Computed values

Crystal & Space group & System & Functional & Remark & Result \\
\hline
HfTiTa2Ge2 & I4mm & (100) surface, 5.7 Å film & r²SCAN & - & surface formation energy 2.40 J m-2 \\
Al$_2$CS & I$\bar{4}$2d, tetragonal & (110)-oriented surface, 8.9 Å film & HSE06 & - & E$_{vac}$ − E$_{CBM}$ 3.75 eV \\
Zn7Al & I4/mmm & (100) surface, 9.7 Å film & r²SCAN & - & average nearest-neighbour interatomic distance 2.713 angstrom; geometric slab thickness excluding atomic radii 7.993 angstrom; minimum interatomic distance 2.697 angstrom \\
Ba$_2$Pt$_3$Ga & Pmm2, orthorhombic & germanium-on-gallium substitution, 1 in 4 & r²SCAN & - & electronic DOS in a window of about ±0.4 eV centered on the Fermi energy 0.468 states/eV per atom \\
NbW$_6$Mo$_5$ & Immm, orthorhombic & neutral molybdenum vacancy (site 1 of 3), 24-atom cell & PBEsol & - & electronic DOS in a window of about ±0.4 eV centered on the Fermi energy 0.565 states/eV per atom \\
Au15AgIn4 & P4/mmm & neutral Au-on-In antisite (site 1 of 2), 40-atom cell & r²SCAN & - & electronic DOS in a window of about ±0.4 eV centered on the Fermi energy 0.303 states/eV per atom \\
Sc3ZnC & Cmcm & - & r2SCAN+rVV10 & - & calculated E$_g$ 0.00 eV \\
BaMgGe & P213 & (110) surface, 15.3 Å film & mBEEF & - & E$_{vac}$ − E$_{CBM}$ 2.19 eV \\
MgPb2SnTe4 & P2/m & Sb substituting for Pb (site 1 of 2), 1 in 8 & HSE06 & - & calculated largest energy gap near the Fermi level 0.263 eV; calculated energy gap between occupied and unoccupied states 0.000 eV \\
Sr2BiF2 & I4/mmm & neutral Bi vacancy, 25-atom cell & OFR2 & - & electronic DOS in a window of about ±0.4 eV centered on the Fermi energy 0.215 states/eV per atom \\
Cs$_2$PdTeSe & Pmc2$_1$, orthorhombic & - & HISS & - & conduction-band effective mass 0.68 m_0 \\
LuNi & Pnma, orthorhombic & (010)-oriented surface, 8.0 Å film & r2SCAN+rVV10 & - & calculated E$_g$ 0.00 eV \\
CdAt2 & C2/m & - & HSE06+D3(BJ) & - & calculated largest energy gap near the Fermi level 2.008 eV; calculated energy gap between occupied and unoccupied states 2.008 eV \\
LiCrBr$_4$ & P2/m, monoclinic & sheet, 3 layers & rVV10 & - & calculated E$_g$ 0.94 eV \\
ordered Zr$_{0.8}$Ti$_{0.2}$N & I4/m, tetragonal & - & PBEsol+DMFT & - & largest screened d-shell local moment in the paramagnetic phase 0.193 Bohr magnetons; maximum short-time (τ = 0) d-shell moment 1.449 Bohr magnetons; quasiparticle mass enhancement 1.105 \\
elpasolite Cl$_{6}$Cs$_{2}$NaSb & - & neutral Sb vacancy, periodic cell with 40 atoms & LDA & doubtful & total spin moment per cell 0.000 Bohr magnetons; maximum local spin moment 0.000 Bohr magnetons \\